DFT results

formula & space group & method & remark & formation energy referenced to the P6/mmm phases of HfB$_2$ and HfC$_2$ [meV/atom] \\
\hline
orthorhombic B3 C1 Hf2 & Imm2, No. 44 & RPA@r²SCAN & doubtful: the cell and its end members may not have kept one structure & 96.92 \\